{"formula": "OH-terminated α-cristobalite SiO2(101) bearing 4.9 single Si–OH groups per square nanometer", "case": "Mo atom (in C8H19MoN2O; bonded to 2 N and O, and to O of the surface) of the adsorbed product of the step O-Mo(NtBu)2(NMe2)* + H2O → O-Mo(NtBu)2(OH)* + HNMe2 (earlier: Mo(NtBu)2(NMe2)2 binds at O-H and loses NMe2 as HNMe2), coverage 0.61 per nm²", "xc": "r2SCAN ΔSCF on r2SCAN+rVV10 geometries", "remark": "not checked against measurements; the product may have lower forms; less sure for a transition metal in a compound", "core-level Mo 3d5/2 binding-energy shift (relative to Mo bonded to 4 N in gaseous Mo(NtBu)2(NMe2)2) [eV]": 1.61, "initial-state part of the Mo 3d5/2 shift (relative to Mo bonded to 4 N in gaseous Mo(NtBu)2(NMe2)2) [eV]": 1.90, "final-state (screening) part of the Mo 3d5/2 shift (relative to Mo bonded to 4 N in gaseous Mo(NtBu)2(NMe2)2) [eV]": -0.29}